Pb4AgAu in P4/mmm; HSE06 hybrid DFT; theoretical band gap 0.00 eV
BiAgSr in P-6m2; DFT (PBEsol) (remark: without LO-TO splitting); highest zone-center phonon frequency 148 cm-1
GaAlZn3CdAu2S8 in P1; TM; hole mass (harmonic mean over directions) 0.571 m_e
ZnMgO2 in P-4m2, at 15 GPa; r2SCAN meta-GGA; volume 10.2 Å³/atom